BaSr2Ca2O5 in C2/m | SevenNet-0 (machine-learned potential) | isotropic aggregate VS: 3.236 km/s | Debye temperature from elastic wave velocities: 415.4 K